Computed values

formula  space group  case  functional  remark  result
the Σ57 (871)[-111] symmetric tilt grain boundary in bcc W  -  -  r2SCAN  not checked against measurements  work of separation to the crystal's plain, relaxed faces 5.29 J/m²; work of cleaving the perfect crystal on the boundary's planes 7.34 J/m²
the aqueous conversion of [In(C2O4)(OH)(H2O)3] (octahedral, singlet, ligand bound by 2 carboxyl O) to [In(C2O4)(OH)(H2O)4] (pentagonal bipyramidal, singlet, ligand bound by 2 carboxyl O)  -  balanced by liquid water; ligand, in any protonation state: oxalate  LC-ωPBE-D3(BJ)/SMD//B3LYP-D4 with no outer waters  not checked against measurements  standard Gibbs energy change at 25 °C 22.5 kJ/mol
polar o-Hf0.5Zr0.5O2 with 6.25% of the cations replaced by Y and 1.56% of the O sites left vacant as compensation  -  (001) film, +1% biaxial strain, Hf15Zr15Y2O63 SQS cell, homogeneous polarization switching via the tetragonal phase  r²SCAN+rVV10  the tetragonal structure is no minimum here, so the path may pass by others  mean travel of the anions relative to the cations 0.516 Å; effective charge of an anion over its travel -1.92 e
polar o-HfO2 with 6.25% of the cations replaced by Sc and 1.56% of the O sites left vacant as compensation  -  fully relaxed at zero stress, one Hf30Sc2O63 special quasirandom structure, uniform switching path that exchanges the polar and spacer layers  r²SCAN+rVV10  -  mean travel of the anions relative to the cations 0.547 Å; effective charge of an anion over its travel -1.95 e
gas-phase reaction Cr(nacnac)3 → Cr(nacnac)2 + nacnac  -  nacnac: N,N'-dimethyl-2,4-pentanediiminato  ωB97M(2)//PBE0-D3(BJ)  not checked against measurements  bond dissociation enthalpy at 298 K 320.9 kJ/mol
4H-carborundum  -  (Cl_C + Va_C) complex, 4H polytype, charge +2, spin 1/2, on the quasi-cubic site of C and the quasi-cubic site of C, about C1 symmetry, nucleus: Si with 4 C at 1.88 to 1.89 Å, 6.25 Å from the atom with the most spin  HSE06  the isotropic part lacks core polarization  isotropic ²⁹Si hyperfine coupling a -15.8 MHz; axial ²⁹Si hyperfine coupling b (A∥ = a + 2b) -2.37 MHz
amorphous InGaZnO4 cooled from the melt at 270 K/ps  -  O atom (bonded to 3 In; 2.76 Å from the defect) at an O vacancy holding one H (charge -1; as H on metal; the missing O was bonded to 2 In and 2 Zn; nearest metals Zn at 1.8 Å, In at 2.1 Å, Zn at 2.1 Å, In at 2.4 Å and Ga at 3.3 Å)  HSE06 on r²SCAN geometries  such values missed their lab check; a learned potential made the glass; it may ionize in a larger cell; metals trap two of the electrons, and in HSE06 such forms are almost never as stable as charge +1  quadrupole coupling C_Q of ¹⁷O 6.41 MHz
the reaction WO* → W* + O* on Si-terminated tetragonal WSi2(112)  -  -  harmonic transition-state theory on optB88-vdW//rev-vdW-DF2  the same calculation in rev-vdW-DF2 missed its lab check on barriers; the saddle has no imaginary mode on a rigid slab; a much lower path may exist  log10 of the forward rate constant in s⁻¹ (200 °C) -4.5; log10 of the forward rate constant in s⁻¹ (300 °C) -1.6; log10 of the forward rate constant in s⁻¹ (400 °C) 0.5
TiSi2  Fddd  randomly placed Ti atoms on Si sites, 6.2 per 100 lattice sites, or 9% of the Si sites, atoms at rest, averaged over directions  r²SCAN + Kubo-Greenwood on PBEsol geometries  not checked against measurements  residual resistivity 126 μΩ cm; residual resistivity per defect concentration 20 μΩ cm per % of sites
HfAl  Cmcm, No. 63  Al_i  PBEsol + transition-state theory with r²SCAN vibrations  the same calculation in r2SCAN missed its lab check on diffusion in compounds  log10 of the defect's own diffusion coefficient in cm²/s at 300 °C (along b) -13.9
free-standing (110) slab of tetragonal (P42/nmc) HfO2 with 6 cation layers  -  1 O removed from each face of the 26 Å² slab cell with 2 F added for each one, indexed using cell edges of 3.6, 3.6 and 5.2 Å  LDA on r²SCAN+rVV10 geometries  not checked against measurements  energy of the crystal that it was cut from relative to the bulk monoclinic (P21/c) phase 114.6 meV per cation
Si(001) surface with a 2×1 surface unit cell and Cl termination  -  reaction SiH3(g) + Cl* → SiH3Cl(g) (abstraction by a radical) at a surface Si atom, surface cell area 2.36 nm²  HSE06-D3(BJ)//r²SCAN+rVV10 with a ωB97M-V cluster correction  r2SCAN+rVV10 missed its lab check on barriers; a barrierless path may exist  activation barrier (from the adsorbed state) 0.25 eV; transition-state energy (relative to the separated reactants) 0.10 eV; reverse barrier (from the adsorbed products) 0.94 eV; overall barrier (largest rise from any state to a later one, desorption included) 0.31 eV
O(2×1)/Mo(110) with threefold-hollow adsorption at θ_O = 0.5  -  surface Mo atom (bonded to 2 O and 10 Mo, and to S of the adsorbate; 1.1 Å below the adsorbate-free surface's top heavy atom) beside reacted BuSH (split into C4H9S (on Mo) and H (on Mo)), coverage 0.89 × 10¹⁴ cm⁻²  PBEsol ΔSCF on r²SCAN+rVV10 geometries  its lab check passed, but had no case like this; other products may be lower  core-level Mo 3d5/2 binding energy (from the Fermi level, calibrated to one measured line) 228.28 eV; core-level Mo 3d5/2 binding-energy shift (relative to the substrate's own line) 0.38 eV
the aqueous equilibrium C9H8NO⁺ ⇌ C9H7NO + H⁺  -  ligand, in any protonation state: 8-hydroxyquinolinate  LC-ωPBE-D3(BJ)/SMD//B3LYP-D4 with no outer waters and a literature proton hydration energy  the same calculation in ωB97M-V/SMD missed its lab check; the method's mean absolute error on like measurements is 3.8 log units  pKa at 25 °C 4.7
Cl substituting for Sc at the coincidence interface of Al3Sc(111) with Ta-terminated WC-type TaN(0001)  -  one solute atom per 0.87 nm², matched at 1:4 surface cells, rotated by 0°, TaN strained by -1.6% and -1.6%  RPBE  the same calculation in r2SCAN missed its lab check; an idealized interface, with no sites tried inside the TaN; the conductor would break within itself first  Rice-Wang change in the work of separation per solute atom (negative if embrittling) (solute on the Al3Sc fracture surface) -2.04 eV
the reaction Ru(Me-amd)2(CO)* → Ru(Me-amd)(CO)* + Me-amd* on Al-terminated RuAl(100)  -  Me-amd: N,N'-dimethylacetamidinate  harmonic transition-state theory on RPBE//rev-vdW-DF2  the barrier may be too low, as DFT didn't follow the whole path  log10 of the forward rate constant in s⁻¹ (200 °C) 11.0; log10 of the forward rate constant in s⁻¹ (300 °C) 11.5; log10 of the forward rate constant in s⁻¹ (400 °C) 11.8; log10 of the backward rate constant in s⁻¹ (300 °C, per site at unit coverages) 0.5
Pca2₁ ZrO2 with 12.5% Ce on the cation sites  -  stress-free, Zr28Ce4O64 SQS supercell, one configuration  r2SCAN  not checked against measurements  Hill bulk modulus 201 GPa; Hill shear modulus 96 GPa
amorphous-phase Si3N4  -  reaction Si-N + H2S → Si-SH + H-N of one molecule with one Si-N bond, bond selected as typical, Si–N distance 1.81 Å, first shell of 4 N for the attacked Si and 3 Si for the leaving N, Si–N–Si angles involving the bond 114°, 125°  r²SCAN+rVV10  barely checked against measurements; a learned potential made the glass; other bonds change too; probably about 0.2 eV too low, to judge by coupled cluster on molecules; the highest of 2 saddles; includes the molecule's move from another atom, where it may react more easily; a higher saddle may lie on the way  activation barrier (from the molecule's lowest state beside the bond) 1.03 eV
reaction Ir(chd)* + O* → Ir(cyclo[CH2CHCHCHCHCH])* + OH* on Ir(111)  -  chd: 1,3-cyclohexadiene  r²SCAN+rVV10//rev-vdW-DF2  this method puts whole depositions too far uphill  reaction energy (each species adsorbed separately) 0.15 eV
gaseous InMe(dmp)  -  name: (3-dimethylaminopropyl)(methyl)indium  ωB97M-V//ωB97X-D3(BJ)  not checked against measurements  vertical ionization energy 5.90 eV; adiabatic ionization energy 4.90 eV; vertical electron affinity 0.29 eV; adiabatic electron affinity 0.86 eV; anion vertical detachment energy 1.23 eV
transition state of the gas-phase oxidative addition RhCp(CO) + H2O → RhHCp(OH)(CO)  -  singlet-state reaction  ωB97X-D3(BJ)  -  magnitude of the imaginary frequency 1138 cm-1; total Hirshfeld charge on the first reactant's atoms 0.19 e
dangling bond of N3≡Ga• type near the GaN(1-100)/SiO2 interface  -  0.6 Å deep in GaN, measured from interface 1  r2SCAN  one site in one model; the same calculation in HSE06 failed its lab check on Si and SiC  effective correlation energy U (charge 0) 0.95 eV
isolated system of one neutral manganese atom and one neutral cesium atom  -  lowest state found, head-on (180° c.m. scattering), c.m. energies  scalar-relativistic Hartree-Fock  not checked against measurements  distance of closest approach (at 1000 eV) 0.623 Å; distance of closest approach (at 3000 eV) 0.4457 Å
α-cristobalite SiO2(101) with 4.9 single silanols per nm²  -  ordered monolayer of the silanetriol C12H12O3Si (O-H* + R-Si(OH)3 → O-Si(OH)2R* + H2O, R = biphenyl-4-yl), 4.9 molecules per nm², 2 per cell  rev-vdW-DF2  this kind of calculation missed its lab check; the silanes aren't cross-linked; includes a rearrangement of the surface  monolayer thickness (from the uncoated surface's top atom to the molecules', not counting H) 10.1 Å